Calculated properties

formula	case	method	minimum nonbonded Cl(ads)···H(surf) distance [angstrom]	largest Δd(Si-Cl) on adsorption [angstrom]
SiCl₄/Si(100)-(2×1) with OH and H on opposite ends of each dimer and every OH on the same side of the row	molecular adsorption, coverage 0.85 nm⁻²	r2SCAN+rVV10	2.78	0.010